DFT results

With DFT-PBEsol, we obtain for the band of the skeletal bend at CH bonded to two C and Ru (mixed with the antisymmetric Ru-C stretch of CH bonded to two C and Ru; 3 modes per cell) at the reacting site after the step RuCp2 → C10H9Ru* + H* (RuCp2 dissociates at a C-H bond of a ring) on p(2×2)-O on Ru(0001) at a quarter monolayer in hcp hollows (1.0 nm² cell) (remark: not checked against measurements; the product may have lower forms) an IR intensity per cell from the dynamic dipole normal to the surface of 0.3 km/mol. Calculations on the band of the umbrella of CH3 bonded to C (2 modes per cell) at the reacting site after the step AlMe2(OiPr) → AlMe(OiPr)* + Me* on uncovered (110) face of molybdenum (1.1 nm² cell) with rev-vdW-DF2 (remark: not checked against measurements; the product may have lower forms) yield an IR intensity per cell from the dynamic dipole normal to the surface of 6.4 km/mol. With DFT-PBEsol, we obtain for the band of the symmetric N-C stretch of CH3 bonded to N (the lower in wavenumber of 2 such; one mode per cell) at the reacting site after the step SiMe2(NMe2)2 → SiMe2(NMe2)* + NMe2* on adsorbate-free monoclinic HfO₂(1̄11) (1.3 nm² cell) (remark: not checked against measurements; the product may have lower forms; rough, from few k-points) a sum of the two in-plane components of the infrared intensity per cell of 120 km/mol. With DFT-PBEsol, we obtain for the band of the rock of CH3 bonded to N (mixed with the N-C stretch of CH2 bonded to C and N; the higher in wavenumber of 2 such; 2 modes per cell) at the reacting site after the step Ge-H* + Hf(NEtMe)4 → Ge-Hf(NEtMe)3* + HNEtMe on Ge(100)-(2×1) with the dangling bond of each dimer atom saturated by H (1.3 nm² cell) (remark: not checked against measurements; the product may have lower forms) an IR intensity per cell from the dynamic dipole normal to the surface of 14 km/mol. With rev-vdW-DF2, we obtain for the band of the symmetric Ir-Si stretch of SiH bonded to three Ir (mixed with the bend of IrH bonded to 9 Ir and Si; 2 modes per cell) at the reacting site after the step SiH2Cl* → SiH2* + Cl* (earlier: SiH2Cl2 dissociates at its bond to Cl) on bare Ir(111) (1.0 nm² cell) (remark: not checked against measurements; one H had left the Si atom beforehand, which the equation doesn't show; the product may have lower forms) an IR intensity per cell from the dynamic dipole normal to the surface of 3.6 km/mol. Calculations on the band of the C-H stretch of CH2 bonded to C and N (the lower in wavenumber of 2 such; 3 modes per cell) at the reacting site after the step O-H* + Hf(NEt2)4 → O-Hf(NEt2)3* + HNEt2 on hydroxylated α-cristobalite SiO₂(101) (single silanols, 4.9 OH/nm²) (1.6 nm² cell) with r2SCAN+rVV10 (remark: not checked against measurements; the product may have lower forms) yield an IR intensity per cell from the dynamic dipole normal to the surface of 80 km/mol. Calculations on the band of the C-C stretch of CH bonded to two C (mixed with the bend of CH bonded to two C; the 2nd highest in wavenumber of 4 such; one mode per cell) at the reacting site after the step Si-H* + SiPh(OMe)3 → Si-SiPh(OMe)2* + MeOH on Si(100)-(2×1), with one H on each dimer atom (1.2 nm² cell) with DFT-PBEsol (remark: not checked against measurements; the product may have lower forms) yield an IR intensity per cell from the dynamic dipole normal to the surface of 0.1 km/mol. With r2SCAN+rVV10, we obtain for the band of the O-H stretch of OH bonded to Ga (one mode per cell) at the reacting site before the step O-H* + O-SiH3* → (O)2SiH2* + H2 (earlier: SiH3(NiPr2) binds at O-H and loses NiPr2 as HNiPr2) on amorphous InGaZnO4 with 6.9 OH per nm² (1.2 nm² cell) (remark: not checked against measurements; one small patch, and a learned potential made the glass) an IR intensity per cell from the dynamic dipole normal to the surface of 4.7 km/mol. Calculations on the band of the O-C stretch of CH3 bonded to O (2 modes per cell) at the reacting site after the step N-H* + SiPh(OMe)3 → N-SiPh(OMe)2* + MeOH on (0001) face of beta-Si₃N₄ carrying 6.0 NH₂ sites and 6.0 NH sites per nm² (1.5 nm² cell) with r2SCAN+rVV10 (remark: not checked against measurements; the product may have lower forms) yield an IR intensity per cell from the dynamic dipole normal to the surface of 68 km/mol. Calculations on the band of the Al-N stretch of NH2 bonded to Al and Hf (one mode per cell) at the reacting site before the step N-H* + N-Hf(NH2)3* → (N)2Hf(NH2)2* + NH3 (earlier: HfCl4 binds at N-H and loses Cl as HCl, then NH3 replaces the grafted group's Cl with NH2, releasing HCl (three times)) on AlN(101̄0) slab with a single H adsorbed on every top-layer N and a single NH₂ on every top-layer Al (0.9 nm² cell) with rev-vdW-DF2 (remark: not checked against measurements) yield an IR intensity per cell from the dynamic dipole normal to the surface of 0.2 km/mol. With rev-vdW-DF2, we obtain for the band of the scissor of CH2 bonded to C and two Rh (mixed with the antisymmetric deformation of CH3 bonded to C; one mode per cell) at the reacting site before the step Et* + H* → C2H6 (earlier: C2H6 dissociates at a bond to H) on uncovered (111) face of rhodium (1.0 nm² cell) (remark: not checked against measurements) an IR intensity per cell from the dynamic dipole normal to the surface of 0.1 km/mol. Calculations on the band of the S-H stretch of weakly hydrogen-bonded SH2 bonded to Zn (the higher in wavenumber of 2 such; one mode per cell) at the reacting site before the step S-H* + HfCl4 → S-HfCl3* + HCl on one-third dissociated H₂S monolayer on zinc-blende ZnS(110) (one molecule per surface Zn, fragments SH and H) (1.2 nm² cell) with DFT-PBEsol (remark: not checked against measurements; rough, from few k-points) yield a sum of the two in-plane components of the infrared intensity per cell of 940 km/mol.